crystal  system  functional  remark  result
Sb-doped α-Ga2O3 (R-3c) with 6.25% of the Ga sites substituted (2.6×10²¹ cm⁻³)  neutral dopants arranged periodically, fixed undoped r2SCAN cell, without spin-orbit interaction  HSE06 on r²SCAN geometries  not checked against measurements  band velocity relative to the undoped band's (corrected for the array's band folding, conduction band, at the level that one electron per dopant would reach) 0.86; spectral weight kept by the unfolded band (conduction band, at the level that one electron per dopant would reach) 67 %; share of the band on Sb (conduction band, at the level that one electron per dopant would reach) 14 %; share of the band on the replaced atom before doping (conduction band, at the level that one electron per dopant would reach) 3.2 %
B-substituted InP (F-43m, 3.12% B occupancy on the In site, 6.1×10²⁰ cm⁻³)  periodic dopant array, charge state q = 0, cell fixed to the undoped r2SCAN+rVV10 lattice, no SOC  r²SCAN  not checked against measurements  band velocity relative to the undoped band's (corrected for the array's band folding, conduction band, at the level that one electron per dopant would reach) 0.88; spectral weight kept by the unfolded band (conduction band, at the level that one electron per dopant would reach) 88 %; share of the band on B (conduction band, at the level that one electron per dopant would reach) 2.3 %; share of the band on the replaced atom before doping (conduction band, at the level that one electron per dopant would reach) 1.9 %